Calculated properties

crystal & case & theory & remark & surface stress σ$_{s}$ parallel to the 5.08 Å side of the cell (+ tensile, − compressive) [N/m] & surface stress perpendicular to the 5.08 Å cell edge (tensile positive) [N/m] & magnitude of the shear component of the surface stress along the 5.08 Å axis [N/m] \\
\hline
free-standing ZrO$_{2}$ slab (parent phase: tetragonal P42/nmc, orientation: (001), cation layers: 6) & indexed on a 3.6 × 3.6 × 5.2 Å cell, with 2 × (O replaced by 2 F) on each face per 26 Å² cell & r2SCAN+rVV10 & not checked against measurements; it may have no barrier to the lower form; only metastable & -2.54 & -3.02 & 0.39 \\